DFT results

Compound	Space group	System	Theory	Remark	Result
zinc-blende ZnSe	F-43m	Ti on Zn's site, in its lowest form at each charge	r2SCAN	not checked against measurements	(+2/+1) double donor level above the valence band 0.31 eV; pressure coefficient of ε(+2/+1) − EV -30 meV/GPa; ∂(E_CBM − ε(+2/+1))/∂P 96 meV/GPa
amorphous indium gallium oxide with an atomic In:Ga ratio of 2:1	-	O atom (bonded to 3 In and 1 Ga at 1.91 to 2.46 Å), no defects, quench #4	LAK on r2SCAN geometries	such values missed their lab check; a learned potential made the glass; the sign means little, as η is near 1	C_Q(¹⁷O) -2.27 MHz
amorphous In-Ga oxide (In:Ga = 3:1)	-	O atom (bonded to 3 In and 1 Ga at 1.87 to 2.38 Å), defect-free, quenched sample 5	LAK on r2SCAN geometries	such values missed their lab check; a learned potential made the glass	C_Q(¹⁷O) 2.41 MHz
Ti2AlN	P63/mmc	Ca migration by the vacancy mechanism, on Al's site, paired with a vacancy of Al	r2SCAN	this method missed its lab check	Ea for diffusion at constant cv 0.54 eV
W at the Σ13 (431)[-111] symmetric tilt grain boundary in fcc Cu	-	1.02 solute atoms per nm²	r2SCAN	this method missed its lab check	segregation energy at the most stable site, relative to the most stable site in bulk Cu (negative = bound) -0.47 eV
amorphous-phase Ga2O3	-	interstitial H (charge 0; as unbonded H; nearest metals Ga at 2.4 Å, Ga at 2.4 Å, Ga at 2.5 Å, Ga at 2.7 Å and Ga at 3.0 Å)	HSE06	not checked against measurements; a learned potential made the glass	negative-U indicator E(q) − [E(q+1) + E(q−1)]/2, positive if this form is never stable, counting only the hydride at -1 1.94 eV
amorphous gallium zinc oxide with an atomic Ga:Zn ratio of 1:5	-	O atom (bonded to 1 Ga and 2 Zn at 1.84 to 1.96 Å) (the lower in coupling of 2 such), no defects, quench #4	LAK on r2SCAN geometries	such values missed their lab check; a learned potential made the glass	C_Q(¹⁷O) 2.46 MHz
NbC	Fm-3m	Ca on Nb's site	r2SCAN	-	partial charge on calcium from Bader analysis 1.26 e; local magnetic moment on Ca 0 μB; trace of the relaxation volume tensor 5.0 Å^3; shortest calcium-carbon distance 2.34 Å
the gas-phase reaction Ru(cymene) + Si(OH)3(Si(OH)3) → Ru(Si(OH)3)2(cymene)	-	second reactant: a molecular model of an oxygen vacancy, which is an Si-Si bond; surface modeled: silica; cymene: p-cymene	ωB97X-V	-	q_Hirshfeld(Ru) in the first reactant 0.19 e
the product complex of the gas-phase ligand exchange Rh(hfac)(CO)2 + Zn(C2H5)2 → Rh(C2H5)(CO)2 + Zn(C2H5)(hfac)	-	singlet; hfac: hexafluoroacetylacetonate	ωB97X-D3(BJ)	-	entropy minus the summed entropies of the isolated reactants, all at 1 bar and 298 K -184.7 J/(mol K); length of the additional Rh-Zn bond between the two reactants 2.35 Å; Rh-Zn Mayer bond order (extra bond between the reactants) 0.52; length of the additional Rh-C bond between the two reactants 2.18 Å; Rh-C Mayer bond order (extra bond between the reactants) 0.49; sum of Hirshfeld atomic charges Σq over the fragment from reactant 1 -0.18 e
an O vacancy with added Cl near the interface of amorphous HfO2 on amorphous Al2O3	-	0.1 Å into the amorphous Al2O3 from interface 1	r2SCAN	one site in one model; shallow levels aren't counted; the passivant doesn't stay bonded at the defect; includes a wider rearrangement of the stack; its depth differs with its charge	stable defect charge at EF − EV = 0, with EV that of a-HfO2 3 e; equilibrium defect charge in the n-type limit, EF = EC of amorphous HfO2 1 e
aminated monoclinic HfO2(001), with 3.8 bridging NH2 and 3.8 bridging OH per nm²	-	reaction N-H* + MoO2Cl2 → N-MoO2Cl* + HCl (first ligand exchange), 1.06 nm² cell	RPBE//r2SCAN+rVV10	r2SCAN+rVV10 missed its lab check on barriers; a higher saddle may lie on the way; a lower path may exist; the path ends above the lowest product, and the step's own rise may be far lower	overall barrier height, largest energy difference between any state and a later, higher one, counting desorption 1.25 eV
amorphous In-Ga-Zn oxide (In:Ga:Zn = 2:1:3)	-	In atom (bonded to 5 O at 2.10 to 2.54 Å), defect-free, quenched sample 4	LAK on r2SCAN geometries	such values missed their lab check, which had only other elements; a learned potential made the glass	¹¹⁵In C_Q -85 MHz
ZrCp(NMe2)3 adsorbed on bare rutile SnO2(110)	-	not dissociated, surface concentration 0.78E14 cm-2	RPBE-D3//r2SCAN+rVV10	not checked against measurements; partly dissociated, with a bond stretched by over 18%; depends on the slab's thickness	Ead (negative values indicate attraction to the surface) -2.07 eV
adsorbate-free Ni (111) facet	-	surface Ni atom (bonded to H and 9 Ni; level with the adsorbate-free surface's top heavy atom; one of 2 alike) beside the adsorbed product of the step NH3 → NH2* + H* (NH3 dissociates at a bond to H), adsorption density 1.20 nm⁻²	r2SCAN+rVV10	the product may have lower forms	bond distance R(Ni–H) 1.69 Å; shortest Ni–Ni bond length 2.42 Å; longest Ni–Ni bond 2.50 Å
pre-reactive complex for gas-phase ligand exchange between ScHBr2 and AlH3 to form ScH2Br and AlH2Br	-	2S+1 = 1	ωB97X-D3(BJ)	-	Al–Br separation for the bond created by the reaction 4.50 Å; Al–Br Mayer BO (bond made in the reaction) 0.00
amorphous indium zinc oxide with an atomic In:Zn ratio of 5:1	-	O atom (bonded to 3 In at 2.01 to 2.16 Å), no defects, quench #5	r2SCAN with semicore states	such values missed their lab check; a learned potential made the glass	C_Q(¹⁷O) -2.95 MHz
p(2×2)-O/Ir(111) (0.25 ML, fcc hollow)	-	F atom (bonded to Ta, and to Ir of the surface; one of 2 alike) of intact adsorbed TaF5, adsorption density 0.98 nm⁻²	r2SCAN on r2SCAN+rVV10 geometries	a bond of the surface opens	Bader atomic charge q(F) in the electronic ground state -0.68 e; Bader charge on core-ionised F, counting the hole's positive charge -0.03 e; increase in the adsorbate's Bader electron population with the core hole (an overestimate of the charge transfer) 0.40; range of initial-state F 1s core-level shifts among like atoms (max − min) 0.06 eV
Nb5B6	Cmmm, no. 65	top surface (011), transport within that plane at right angles to [100], monocrystalline, completely diffuse boundary scattering, cell chosen with a < b	r2SCAN + a Boltzmann size-effect model	not checked against measurements; its bulk resistivity comes from a calculation that missed its lab check	295 K resistivity of a 5 nm-thick film 23.4 μΩ·cm; 295 K resistivity of a 10 nm-thick film 17.8 μΩ·cm; 295 K resistivity of a 20 nm-thick film 14.9 μΩ·cm
bare TiN(100) surface	-	C atom (in C4H10N; bonded to 3 H and C; one of 2 alike) of the adsorbed product of the step SiH2(NEt2)2 → SiH2(NEt2)* + NEt2*, adsorption density 0.86 nm⁻²	r2SCAN ΔSCF on r2SCAN+rVV10 geometries	not checked against measurements; the program warned about the relaxation's electronic state; the product may have lower forms	initial-state part of the C 1s shift (relative to C bonded to 3 H and C in gaseous SiH2(NEt2)2, after adding the adsorbate-free surface's work function) 0.06 eV
GaN	-	point defect P_i, charge q = 0, spin moment 1 μB, n_def = 1×10²⁰ cm⁻³, orientationally averaged	r2SCAN + T-matrix and Boltzmann transport	this method missed its lab check; leaves out scattering by the defect's spin or reorientation	relative lowering of the 300 K lattice thermal conductivity 59 %; defect contribution to the thermal resistivity at 300 K 6.0 m K/kW
Ta2AlC	P63/mmc	interstitial V	r2SCAN	-	local magnetic moment on V 0 μB; trace of the relaxation volume tensor 12.0 Å^3; shortest vanadium-aluminum distance 2.31 Å; shortest vanadium-tantalum distance 2.64 Å
β-phase Si3N4(0001) with 6.0 Si-H and 6.0 NH per square nanometre	-	etch step (*N)2(*NH)SiH + H2O(g) → (*N)(*NH)SiH(OH) + *NH (H2O breaking the Si-N back bond (to *N)), lateral cell size: 1.50 nm²	HSE06-D3(BJ)//r2SCAN+rVV10	-	calculated thin-slab bandgap (before the etch step, surface states included) 4.92 eV; pre-reaction highest occupied energy level of the slab with respect to vacuum -5.74 eV; slab LUMO energy vs. vacuum before the reaction step -0.82 eV; calculated gap between the highest occupied and lowest unoccupied levels of the thin slab with adsorbed products, including surface states 4.97 eV
surface step Mo(C6H6)2* → Mo(cyclo[CCHCHCHCHCH])(C6H6)* + H* on an Mo(321) surface pre-dosed with 1.2 C6H6 per nm²	-	periodic surface cell of 1.67 square nanometres	harmonic transition-state theory on rev-vdW-DF2	this method missed its lab check on clean surfaces' barriers; an adsorbate's ring lies on the surface, and has nearly left its metal; DFT didn't follow the whole path; may be too fast, as any rise to the separated fragments isn't counted	log10 of the forward rate coefficient in s⁻¹ at 200 °C 10.3; log10 of the forward rate coefficient in s⁻¹ at 300 °C 10.7; log10 of the forward rate coefficient in s⁻¹ at 400 °C 11.0